{"formula": "missing O atom near the interface of amorphous SiO2 with amorphous InGaZnO4, atomistic model 2", "case": "distance to interface 1 = 4.2 Å, in a-InGaZnO4, Ga coordination number 3", "xc": "hybrid DFT (HSE06)", "remark": "one site in one model; shallow levels aren't counted; includes a wider rearrangement of the stack; a lower structure may be missing", "stable defect charge from VBM to CBM of amorphous InGaZnO4 [e]": 2}
{"formula": "a-Al2O3/a-InGaZnO4 interface with a nearby oxygen vacancy", "case": "a-Al2O3 side of interface 1, d = 5.1 Å", "xc": "DFT (r2SCAN)", "remark": "one site in one model; shallow levels aren't counted; a nearby site is lower; a lower state of another sort isn't counted; a lower structure may be missing", "stable defect charge from VBM to CBM of amorphous InGaZnO4 [e]": 2}
{"formula": "an O vacancy with added F near the interface of amorphous HfO2 on amorphous InGaZnO4", "case": "5.7 Å into the amorphous HfO2 from interface 1", "xc": "hybrid DFT (HSE06)", "remark": "one site in one model; shallow levels aren't counted", "stable defect charge from VBM to CBM of amorphous InGaZnO4 [e]": 1}